DFT results

Q: What does r2SCAN give for NbAs [I4_1md, tetragonal]?
A: The thermal expansion coefficient along the a axis at 300 K is 6.3 ppm/K, the thermal expansion coefficient along the b axis at 300 K is 6.3 ppm/K and the lattice thermal expansion coefficient (1/c)(dc/dT) at 300 K is 7.0 ppm/K.

Q: What does r2SCAN give for Al5C3N [P6_3mc, hexagonal]?
A: The thermal expansion coefficient along the a axis at 300 K is 4.4 ppm/K, the thermal expansion coefficient along the b axis at 300 K is 4.4 ppm/K and the lattice thermal expansion coefficient (1/c)(dc/dT) at 300 K is 6.4 ppm/K.

Q: What does r2SCAN+rVV10 give for rhombohedral Sb2Te3 [R-3m]?
A: The thermal expansion coefficient along the a axis at 300 K is 15.1 ppm/K, the thermal expansion coefficient along the b axis at 300 K is 15.1 ppm/K and the lattice thermal expansion coefficient (1/c)(dc/dT) at 300 K is 15.4 ppm/K.

Task: estimate the r2SCAN result for RuB [P-6m2].
Answer: thermal expansion coefficient along the a axis at 300 K 5.4 ppm/K, thermal expansion coefficient along the b axis at 300 K 5.4 ppm/K and lattice thermal expansion coefficient (1/c)(dc/dT) at 300 K 5.0 ppm/K

Task: estimate the r2SCAN result for Ba5Ta4O15 [P-3m1, trigonal].
Answer: thermal expansion coefficient along the a axis at 300 K 10.1 ppm/K, thermal expansion coefficient along the b axis at 300 K 10.1 ppm/K and lattice thermal expansion coefficient (1/c)(dc/dT) at 300 K 12.1 ppm/K

Task: estimate the r2SCAN result for Nb3S4 [P63/m].
Answer: thermal expansion coefficient along the a axis at 300 K 8.4 ppm/K, thermal expansion coefficient along the b axis at 300 K 8.4 ppm/K and lattice thermal expansion coefficient (1/c)(dc/dT) at 300 K 7.7 ppm/K

Q: What does r2SCAN give for FeGa3 [P4_2/mnm, tetragonal]?
A: The thermal expansion coefficient along the a axis at 300 K is 9.5 ppm/K, the thermal expansion coefficient along the b axis at 300 K is 9.5 ppm/K and the lattice thermal expansion coefficient (1/c)(dc/dT) at 300 K is 7.3 ppm/K.

Task: estimate the r2SCAN result for CaNiGe2 [Cmcm].
Answer: thermal expansion coefficient along the a axis at 300 K 20.0 ppm/K, thermal expansion coefficient along the b axis at 300 K 4.2 ppm/K and lattice thermal expansion coefficient (1/c)(dc/dT) at 300 K 17.4 ppm/K

Task: estimate the r2SCAN result for chalcopyrite ZnGeAs2 [I-42d, tetragonal].
Answer: thermal expansion coefficient along the a axis at 300 K 7.6 ppm/K, thermal expansion coefficient along the b axis at 300 K 7.6 ppm/K and lattice thermal expansion coefficient (1/c)(dc/dT) at 300 K 6.4 ppm/K

Q: What does r2SCAN+rVV10 give for Td-WTe2?
A: The thermal expansion coefficient along the a axis at 300 K is 9.6 ppm/K, the thermal expansion coefficient along the b axis at 300 K is 7.3 ppm/K and the lattice thermal expansion coefficient (1/c)(dc/dT) at 300 K is 3.0 ppm/K.

Q: What does r2SCAN give for Hf2Si [I4/mcm, tetragonal]?
A: The thermal expansion coefficient along the a axis at 300 K is 5.3 ppm/K, the thermal expansion coefficient along the b axis at 300 K is 5.3 ppm/K and the lattice thermal expansion coefficient (1/c)(dc/dT) at 300 K is 10.1 ppm/K.